Calculated properties

| Crystal | Case | Method | Remark | log10(k_rev/s⁻¹) with zero-point energy correction at 125 °C | log10(k_rev/s⁻¹) with zero-point energy correction at 400 °C |
|---|---|---|---|---|---|
| SiO2 on strained Si0.5Ge0.5(001), lattice-matched in-plane to Si | Si dangling bond (backed by two Si and one Ge, a model of the Pb1 centre) near the interface, 1.0 Å into the Si0.5Ge0.5 from interface 1, total charge -1, reaction: Si-H → bare Si + H in a nearby bond | HISS + transition-state theory with a kT/h prefactor | one path at one site in one model; the bonds that change differ from those named; the same calculation in HSE06 missed its lab check | 9.4 | 11.1 |
| silicon dangling bond with two O back-bonds and one Si back-bond near the SiO2/Si(110) interface | 1.4 Å into the amorphous SiO2 from interface 1, total charge 0, reaction: Si• + NH3 → Si-NH2 + H | r2SCAN + transition-state theory with a kT/h prefactor | one path at one site in one model; the bonds that change differ from those named; the released atom ends up bonded, not free; only one step of a longer route, starting from an intermediate; not checked against measurements | 6.5 | 9.3 |
| dangling bond on a silicon atom with two Si and one O nearest neighbors, in the vicinity of the HfSiO4/Si(001) interface | 0.6 Å into the Si from interface 2, the lower (001) face of Si against HfSiO4, total charge 0, reaction: Si• + H2S → Si-SH + H | HISS + transition-state theory with a kT/h prefactor | one path at one site in one model; the bonds that change differ from those named; the released atom ends up bonded, not free; not checked against measurements | 0.9 | 6.1 |
| an O vacancy near the interface of SiO2 on the polar faces of 4H-SiC | 5.2 Å into the amorphous SiO2 from interface 1, the Si face, (0001), of 4H-SiC against SiO2, total charge 0, reaction: Si-Si + a free H atom → Si• + H-Si, or a bridge of H | HISS + transition-state theory with a kT/h prefactor | one path at one site in one model; more than one step, with one saddle converged; not checked against measurements | -12.6 | -2.0 |